Simulation summary

Crystal; Symmetry; Case; Theory; Remark; Result
orthorhombic TaMoSe4; Pmma, #51; freestanding sheet, number of layers: 3; HISS; -; calculated E_gap 0.00 eV
cubic CuAuSn; F-43m, #216; (110) slab, 8.6 Å slab; DFT (PBEsol); doubtful; vacuum work function 4.59 eV
rhombohedral CdHg3S2Te2; R3m, #160; Hg_Cd^{0}, 32 atoms/cell; r2SCAN meta-GGA; -; calculated energy gap between occupied and unoccupied states 0.000 eV
trigonal RbTlS; P3m1, #156; (11-20) slab, 6.4 Å slab; DFT (PBEsol); -; electron affinity χ 2.38 eV
Ti5Ru8Al3; P2/m; neutral Ti vacancy (next to 1 Al, 8 Ru and 5 Ti), 32-atom cell, from the pure elements; r2SCAN meta-GGA; -; formation enthalpy 5.24 eV
Mg2Sc6O; Fm-3m; (111) surface, 20.8 Å film; DFT (PBEsol); -; vacuum work function 3.86 eV
tetragonal Sc2IrAl; P4/mmm, #123; -; DFT (PBEsol); -; mean density of states in a window of roughly ±0.4 eV centred on E_F 0.484 states/eV per atom
hexagonal YCoGa; P-62m, #189; -; SevenNet-0 (machine-learned potential); -; "shear modulus (VRH average) 21.79 GPa; E_VRH 60.82 GPa; elastic stiffness coefficient c11 122.6 GPa; elastic stiffness coefficient c12 74.26 GPa; elastic stiffness coefficient c13 92.93 GPa; elastic stiffness coefficient c33 110.9 GPa"
monoclinic H4CoO2Br2; C2/m, #12; Cu_i^{0}, 27 atoms/cell; HSE12s; -; "calculated energy gap between occupied and unoccupied states 2.252 eV; total magnetization of the cell 8 Bohr magnetons; maximum spin magnetic moment on a single atom 2.694 Bohr magnetons"
orthorhombic Nb2W2Ge3Si5; Pmm2, #25; -; r2SCAN meta-GGA; -; mean density of states in a window of roughly ±0.4 eV centred on E_F 0.256 states/eV per atom
hexagonal YNi3AlB; P6/mmm, #191; C_i^{0}, 36 atoms/cell; DFT-LDA; -; mean density of states in a window of roughly ±0.4 eV centred on E_F 0.581 states/eV per atom
Mg6CrNiO8; P4/mmm; neutral Mg vacancy (site 2 of 3), 32-atom cell, from the pure elements; BEEF-vdW; doubtful: it includes the strain energy of another functional's geometry; formation enthalpy 2.96 eV